Calculated properties

At the transition-state theory on r²SCAN+rVV10 level, the etch step (*O)3Si(OH) + HF(g) → (*O)2SiF(OH) + *OH (HF breaking the Si-O back bond) on hydroxylated α-quartz SiO₂(10-10) with 7.6 vicinal silanols nm⁻² (A_cell = 1.31 nm²) (remark: this method missed its lab check on barriers) shows a log10 of the rate of passage through the TS in s⁻¹ per free site from the gas-phase reactant at 1 Torr and 250 °C of -10.3, a log10 of the rate of passage through the TS in s⁻¹ per free site from the gas-phase reactant at 1 Torr and 600 °C of -5.3, a log10 of the rate constant in s⁻¹ for reaction from the adsorbed state at 25 °C of -20.1, a log10 of the rate constant in s⁻¹ for reaction from the adsorbed state at 250 °C of -6.2 and a log10 of the rate constant in s⁻¹ for reaction from the adsorbed state at 600 °C of 1.2.
At the transition-state theory on r²SCAN+rVV10 level, the etch step (*Ge)2(*GeH)Ge(SH) + HCl(g) → (*Ge)2(*GeH)GeCl + H2S(g) (HCl replacing SH) on Ge(100)-(2×1) surface with one SH and one H per dimer (all SH on the same side of the dimer row) (at the Ge coordinated before reaction to one S (2.27 Å) and three Ge (2.45, 2.46, 2.51 Å), the 2.27 Å bond breaking, 1.28 nm² cell) (remark: this method missed its lab check on barriers) shows a log10 of the rate of passage through the TS in s⁻¹ per free site from the gas-phase reactant at 1 Torr and 25 °C of -5.5, a log10 of the rate of passage through the TS in s⁻¹ per free site from the gas-phase reactant at 1 Torr and 250 °C of -2.1, a log10 of the rate of passage through the TS in s⁻¹ per free site from the gas-phase reactant at 1 Torr and 600 °C of -0.3, a log10 of the rate constant in s⁻¹ for reaction from the adsorbed state at 25 °C of -1.7, a log10 of the rate constant in s⁻¹ for reaction from the adsorbed state at 250 °C of 4.3 and a log10 of the rate constant in s⁻¹ for reaction from the adsorbed state at 600 °C of 7.4.
At the transition-state theory on r²SCAN+rVV10 level, the etch step H2O2(g) → H2O (near the surface, with no covalent bond to it) + O (on the site's neighbour Si and a further Si), with the surface's Si-Si and As-Si parted (the first reaction of H2O2 near the Si-Si back bond of (*Si)2(*SiH)SiH; doped with As; As in place of a subsurface Si, two bonds from the site) on Si(100)-2×1 with the dangling bond of every dimer atom saturated by one H (A_cell = 1.18 nm²) (remark: this method missed its lab check on barriers; a state is metallic, and so sensitive to the k-mesh; another bond may react more easily; for very heavy doping, and the dopant's effect is uncertain by about 0.1 eV) shows a log10 of the rate of passage through the TS in s⁻¹ per free site from the gas-phase reactant at 1 Torr and 600 °C of 4.8 and a log10 of the rate constant in s⁻¹ for reaction from the adsorbed state at 25 °C of 11.0.